titanium disilicide (Cmcm), I_i diffusion, kick-out configuration with I in place of Si at the energy minimum, transport along the fastest axis [001], HI/H2 atmosphere with 1 bar of each gas, hypothetical dilute solution with no compound forming by r2SCAN+rVV10 + harmonic transition-state theory on rescaled r2SCAN geometries and vibrations (remark: not checked against measurements; the lowest interstitial has a host atom off its site, which may take a high barrier to reach; the small cell strains the interstitial, raising its energy; the small cell strains the saddle, raising its energy; a lower path may have been missed; reaching this path from the most stable site may cost more) → log10 permeability in atoms/(m·s) at 100 °C -133.0, log10 permeability in atoms/(m·s) at 400 °C -66.4, log10 permeability in atoms/(m·s) at 800 °C -35.4
niobium monocarbide (Fm-3m), F_i diffusion, lowest-energy state has F occupying a C site with that C displaced, F2 partial pressure 1 bar, assuming dilute solution and no compound by r2SCAN + harmonic transition-state theory (remark: not checked against measurements; the defect's cell may have distorted, which slightly raises its energy; one saddle of the network is mostly a move of host atoms, with an assumed prefactor) → log10 permeability in atoms/(m·s) at 100 °C -28.0, log10 permeability in atoms/(m·s) at 400 °C -7.6, log10 permeability in atoms/(m·s) at 800 °C 1.9